{"compound": "ZnGa₄Se₅", "space_group": "P-3m1, no. 164", "system": "gap: HSE06, wavelength: 589, thickness: 500", "method": "r2SCAN with spin-orbit coupling, by independent particles and with the shift to HSE06's gap", "remark": "rough", "absorption coefficient α at λ = 589 nm (SOC included) [per μm]": 0.87}
{"compound": "CuHgTeI", "space_group": "Pmma", "system": "gap: HSE06, wavelength: 589, thickness: 30", "method": "r2SCAN with spin-orbit coupling, by independent particles and with the shift to HSE06's gap", "remark": "rough", "absorption coefficient α at λ = 589 nm (SOC included) [per μm]": 3.99}
{"compound": "Ga₄Ge₂As₄H₅BrCl₄", "space_group": "P3m1, no. 156", "system": "gap: HSE06, wavelength: 589, thickness: 500", "method": "r2SCAN with spin-orbit coupling, by independent particles and with the shift to HSE06's gap", "remark": "rough", "absorption coefficient α at λ = 589 nm (SOC included) [per μm]": 1.61}